## adsorbate-free GaN(10-10), ordered monolayer of the carboxylic acid C9H18O2 (R-COOH → RCOO* + H*, R = octyl, H* on a surface anion), Γ = 2.43 molecules nm⁻², 2/cell
BEEF-vdW on rev-vdW-DF2 geometries results
remark: not checked against measurements
reaction energy per molecule (from the uncoated surface and the gas, negative if favourable): -3.63 eV

## a bilayer of GaSe-type GaInSe2 (Se-Ga-In-Se from the bottom) on SnSe2 midway between AbC AbbA and AbC BccB stacking, sites lettered from the bottom, anions in capitals, strained to a common lattice
optB86b-vdW results
remark: not checked against measurements
electrostatic potential step (vacuum above minus below): -125.6 mV

## N,Cl-codoped polar orthorhombic ZrO2 (Pca2_1) with N on 1.56% and Cl on 1.56% of the anion sites, stress: 0, cell: Zr32O62NCl, polarization switching: homogeneous, path: via tetragonal
DFT (LDA) results
remark: not checked against measurements
switching barrier: 43.4 meV per formula unit
energy of the reversed state relative to the start, with the dopants left in place: 3.5 meV per formula unit
spontaneous polarization (half the charge switched along c): 55.2 μC/cm²

## amorphous multicomponent oxide with In, Ga and Zn cations in a mole ratio of 3:2:1, O atom (neighbours Ga at 1.88 Å (which has 4 O), Zn at 1.95 Å (4 O), In at 2.24 Å (5 O); 3.81 Å from the defect) at an O vacancy holding one H (charge -1; as H on metal; the missing O was bonded to 4 In; nearest metals In at 1.9 Å, In at 2.1 Å, In at 2.4 Å, In at 2.9 Å and Ga at 3.5 Å)
LAK on r²SCAN geometries results
remark: such values missed their lab check; a learned potential made the glass; it may ionize in a larger cell; metals trap two of the electrons, and in HSE06 such forms are almost never as stable as charge +1
quadrupole coupling C_Q of ¹⁷O: 5.44 MHz
field-gradient asymmetry η: 0.70

## RhSi [Pnma], nickel diffusion by exchange with a vacancy, replacing rhodium, paired with a rhodium vacancy, b the shortest and c the longest axis
optB86b-vdW on r²SCAN geometries results
remark: not checked against measurements; activation energies built on it missed their lab check
migration barrier (along [010]): 2.58 eV
upper bound on the migration barrier (within the (001) plane): 3.03 eV
upper bound on the migration barrier (in all three dimensions): 3.13 eV
top of the highest hop in which the guest moves (above the lowest guest-vacancy pair): 2.58 eV

## Ti/Al(100), single adatom at a close-packed step
RPBE results
remark: the same calculation in r2SCAN+rVV10 missed its lab check on metal adatoms; the adatom is metastable, as it's lower once it enters or rearranges the surface
adsorption energy at the step's foot, from the free atom (negative if bound): -3.867 eV

## F-terminated amorphous HfO2 (6.7 F nm⁻²), O atom (bonded to O and 2 Hf of the surface) of adsorbed atomic O, adsorption density 0.84 nm⁻²
HSE06 ΔSCF on r²SCAN+rVV10 geometries results
remark: not checked against measurements; one small patch, and a learned potential made the glass; the surface is metastable, as it has a lower form; a bond of the surface opens; less sure, as electrons probably drifted into a level that the hole pulls down
core-level O 1s binding-energy shift (relative to O bonded to 2 H in gaseous H2O): -2.10 eV

## amorphous Ga-Zn mixed oxide with a molar Ga-to-Zn ratio of 1:2, O atom (neighbours Ga at 1.84 Å (which has 4 O), Ga at 1.88 Å (3 O), Ga at 1.92 Å (4 O); 3.19 Å from the defect) at an O vacancy holding one H (charge 0; as H on metal; the missing O was bonded to 1 Ga and 2 Zn; nearest metals Zn at 1.2 Å, Ga at 1.7 Å, Zn at 2.5 Å, Zn at 3.3 Å and Ga at 3.4 Å)
HSE06 on r²SCAN geometries results
remark: a learned potential made the glass; it may ionize in a larger cell; this form is never the stable one in HSE06
net s spin on the atom (in its PAW sphere): 0.004 electrons
net p spin on the atom (in its PAW sphere): 0.036 electrons

## a-InGaZnO4 obtained at a quenching rate of 270 K ps⁻¹, O atom (of a hydroxyl; neighbours Zn at 1.97 Å (which has 4 O), Zn at 2.06 Å (4 O), Ga at 2.10 Å (5 O); H at 0.984 Å; 0.98 Å from the defect) at interstitial H (charge +1; as a hydroxyl; nearest metals Zn at 2.3 Å, Zn at 2.5 Å, Ga at 2.7 Å, Ga at 3.0 Å and In at 3.0 Å), smeared by 1 eV, energy axis anchored to the peak position measured for ZnO
LAK with a full core hole on r²SCAN geometries results
remark: not checked against measurements; a learned potential made the glass
peak cross-section of the O K-edge absorption (1st of 2 peaks): 1.36 Mb
peak cross-section of the O K-edge absorption (2nd of 2 peaks): 1.00 Mb

## monoclinic HfO2(001) on amorphous SiO2, O atom (bonded to 2 Si at 1.63 to 1.98 Å and 1 Hf at 2.16 Å; 2.5 Å from the defect's centre; 0.7 Å into the amorphous SiO2 from the interface) at interstitial H (charge -1; 3.1 Å into the amorphous SiO2 from the interface) in a stack
r²SCAN ΔSCF on HSE06 geometries results
remark: atoms' shifts narrowly missed their lab check; one small model of the interface; includes this model's interface dipole
core-level O 1s binding-energy shift (relative to the mean line inside the monoclinic HfO2 without the defect): 0.73 eV

## amorphous Ga-Zn mixed oxide with a molar Ga-to-Zn ratio of 2:1, Ga atom (with a share of the trapped electrons; neighbours O at 1.89, 1.90 and 2.06 Å; nearest metal Ga at 2.43 Å; 1.8 Å from the defect) at an O vacancy (charge 0; the missing O was bonded to 3 Ga; nearest metals Ga at 1.3 Å, Ga at 1.8 Å, Ga at 2.9 Å, Zn at 3.4 Å and Ga at 3.5 Å)
DFT (r2SCAN) results
remark: such values missed their lab check; a learned potential made the glass; includes a lasting rearrangement of the glass
quadrupole coupling C_Q of ⁷¹Ga: 30.8 MHz
field-gradient asymmetry η: 0.82

## bare Cu(110), ordered monolayer of the amine C10H6F17N (R-NH2 → RNH2*, R = 1H,1H,2H,2H-perfluorodecyl), 3.72 molecules per nm², 2 per cell
BEEF-vdW on rev-vdW-DF2 geometries results
remark: this kind of calculation missed its lab check; such changes were mostly too negative; a thicker slab binds a little more weakly
change in work function on coating: -1.05 eV